First-principles data

Q: What does PET-OMat-S (machine-learned potential) give for MnFePtNi in P4mm?
A: The formation energy is -0.1 eV per atom.

Q: What does r2SCAN give for HfTiGe2 in Pmmn (remark: doubtful: it includes the strain energy of another functional's geometry)?
A: The formation energy is -0.5 eV per atom.

Task: estimate the PET-OMAD-S (machine-learned potential) result for TaWGe2 in R-3m.
Answer: formation energy 0.4 eV per atom

Task: estimate the SevenNet-l3i5 (machine-learned potential) result for zinc-blende ScN in F-43m.
Answer: formation energy -1.7 eV per atom
When ScN (Fm-3m) is measured, the formation enthalpy is -75 kcal/mol (298 K).

Q: What does PBE+D3(BJ) give for Mg3ZnSe4 in Pm-3m?
A: The formation energy is -1.1 eV per atom.

Q: What does PET-OMAD-S (machine-learned potential) give for GaIr2Sn in P-6m2?
A: The formation energy is -0.2 eV per atom.

Task: estimate the PBE+U result for EuCu6Al6 in C2/m.
Answer: formation energy -0.3 eV per atom

Q: What does PBE give for LaN4Sc3 in Cmmm (Imma order with 42% unlike pairs)?
A: The formation energy is -1.6 eV per atom.